First-principles data

At the DFT (PBEsol) level, the (001) face of tetragonal BaNiSi2O6 in I4/mmm (no spin) shows a surface energy of 0.57 J/m².

At the r²SCAN+rVV10 level, the (110) face of monoclinic InSn3Sb in C2/m shows a surface energy of 0.74 J/m².